Calculated properties

Boltzmann equation in PET-MAD, on a structure that the potential relaxed and DFT didn't gives GeHNaO8P2 (Pc) (temperature: 300) a mean lattice thermal conductivity at 300 K by the Boltzmann equation in a learned potential of 3.74 W/(m K), a lattice thermal conductivity in its best direction at 300 K by the Boltzmann equation in a learned potential of 5.34 W/(m K), a lattice thermal conductivity in its worst direction at 300 K by the Boltzmann equation in a learned potential of 2.85 W/(m K), a ratio of the best direction's lattice thermal conductivity to the worst's at 300 K by the Boltzmann equation in a learned potential of 1.87, a mean lattice thermal conductivity with one isotope of each element at 300 K by the Boltzmann equation in a learned potential of 3.75 W/(m K) and a mean width of the phonons, as a share of their frequency, at 300 K by the Boltzmann equation in a learned potential of 2.10 %. Boltzmann equation in PET-MAD, on a structure that the potential relaxed and DFT didn't predicts that scheelite strontium tungstate (temperature: 300) has a mean lattice thermal conductivity at 300 K by the Boltzmann equation in a learned potential of 3.04 W/(m K), a lattice thermal conductivity in its best direction at 300 K by the Boltzmann equation in a learned potential of 3.20 W/(m K), a lattice thermal conductivity in its worst direction at 300 K by the Boltzmann equation in a learned potential of 2.71 W/(m K), a ratio of the best direction's lattice thermal conductivity to the worst's at 300 K by the Boltzmann equation in a learned potential of 1.18, a mean lattice thermal conductivity with one isotope of each element at 300 K by the Boltzmann equation in a learned potential of 3.06 W/(m K) and a mean width of the phonons, as a share of their frequency, at 300 K by the Boltzmann equation in a learned potential of 2.45 %. In the lab, it shows a thermal conductivity of 3 W/(m K) (single crystal, 298 K). Boltzmann equation in PET-MAD, on a structure that the potential relaxed and DFT didn't gives BaCu2Te2 (barium copper telluride) (Pnma) (temperature: 300) a mean lattice thermal conductivity at 300 K by the Boltzmann equation in a learned potential of 0.66 W/(m K), a lattice thermal conductivity in its best direction at 300 K by the Boltzmann equation in a learned potential of 0.82 W/(m K), a lattice thermal conductivity in its worst direction at 300 K by the Boltzmann equation in a learned potential of 0.53 W/(m K), a ratio of the best direction's lattice thermal conductivity to the worst's at 300 K by the Boltzmann equation in a learned potential of 1.55, a mean lattice thermal conductivity with one isotope of each element at 300 K by the Boltzmann equation in a learned potential of 0.66 W/(m K) and a mean width of the phonons, as a share of their frequency, at 300 K by the Boltzmann equation in a learned potential of 6.23 %. Experimentally, it has a thermal conductivity of 0.9 W/(m K) (α-BaCu2S2 type, 298 K, without added Cu). Boltzmann equation in PET-OMat, on a structure that the potential relaxed and DFT didn't gives RbLa2CuS4 (Cmcm) (temperature: 300) a mean lattice thermal conductivity at 300 K by the Boltzmann equation in a learned potential of 1.50 W/(m K), a lattice thermal conductivity in its best direction at 300 K by the Boltzmann equation in a learned potential of 2.04 W/(m K), a lattice thermal conductivity in its worst direction at 300 K by the Boltzmann equation in a learned potential of 1.21 W/(m K), a ratio of the best direction's lattice thermal conductivity to the worst's at 300 K by the Boltzmann equation in a learned potential of 1.69, a mean lattice thermal conductivity with one isotope of each element at 300 K by the Boltzmann equation in a learned potential of 1.51 W/(m K) and a mean width of the phonons, as a share of their frequency, at 300 K by the Boltzmann equation in a learned potential of 4.50 %. Boltzmann equation in PET-MAD, on a structure that the potential relaxed and DFT didn't predicts that OsAs4 (C2221) (temperature: 300) has a mean lattice thermal conductivity at 300 K by the Boltzmann equation in a learned potential of 15.02 W/(m K), a lattice thermal conductivity in its best direction at 300 K by the Boltzmann equation in a learned potential of 16.19 W/(m K), a lattice thermal conductivity in its worst direction at 300 K by the Boltzmann equation in a learned potential of 13.69 W/(m K), a ratio of the best direction's lattice thermal conductivity to the worst's at 300 K by the Boltzmann equation in a learned potential of 1.18, a mean lattice thermal conductivity with one isotope of each element at 300 K by the Boltzmann equation in a learned potential of 15.08 W/(m K) and a mean width of the phonons, as a share of their frequency, at 300 K by the Boltzmann equation in a learned potential of 0.33 %. Boltzmann equation in PET-MAD, on a structure that the potential relaxed and DFT didn't gives SrZn2P2 (P-3m1) (temperature: 300, grain: 20) a mean lattice thermal conductivity at 300 K by the Boltzmann equation in a learned potential of 9.03 W/(m K), a lattice thermal conductivity in its best direction at 300 K by the Boltzmann equation in a learned potential of 9.78 W/(m K), a lattice thermal conductivity in its worst direction at 300 K by the Boltzmann equation in a learned potential of 7.51 W/(m K), a ratio of the best direction's lattice thermal conductivity to the worst's at 300 K by the Boltzmann equation in a learned potential of 1.30, a mean lattice thermal conductivity with one isotope of each element at 300 K by the Boltzmann equation in a learned potential of 9.59 W/(m K) and a mean width of the phonons, as a share of their frequency, at 300 K by the Boltzmann equation in a learned potential of 1.90 %. Boltzmann equation in PET-MAD, on a structure that the potential relaxed and DFT didn't gives AlRhO3 (aluminum rhodium oxide) (P2_1/m) (temperature: 300) a mean lattice thermal conductivity at 300 K by the Boltzmann equation in a learned potential of 31.27 W/(m K), a lattice thermal conductivity in its best direction at 300 K by the Boltzmann equation in a learned potential of 50.59 W/(m K), a lattice thermal conductivity in its worst direction at 300 K by the Boltzmann equation in a learned potential of 19.96 W/(m K), a ratio of the best direction's lattice thermal conductivity to the worst's at 300 K by the Boltzmann equation in a learned potential of 2.53, a mean lattice thermal conductivity with one isotope of each element at 300 K by the Boltzmann equation in a learned potential of 31.30 W/(m K) and a mean width of the phonons, as a share of their frequency, at 300 K by the Boltzmann equation in a learned potential of 1.11 %. Boltzmann equation in PET-MAD, on a structure that the potential relaxed and DFT didn't gives Ba4ZrO6 (barium zirconium oxide) (R-3c) (temperature: 300) a mean lattice thermal conductivity at 300 K by the Boltzmann equation in a learned potential of 1.45 W/(m K), a lattice thermal conductivity in its best direction at 300 K by the Boltzmann equation in a learned potential of 1.89 W/(m K), a lattice thermal conductivity in its worst direction at 300 K by the Boltzmann equation in a learned potential of 1.23 W/(m K), a ratio of the best direction's lattice thermal conductivity to the worst's at 300 K by the Boltzmann equation in a learned potential of 1.53, a mean lattice thermal conductivity with one isotope of each element at 300 K by the Boltzmann equation in a learned potential of 1.45 W/(m K) and a mean width of the phonons, as a share of their frequency, at 300 K by the Boltzmann equation in a learned potential of 4.60 %.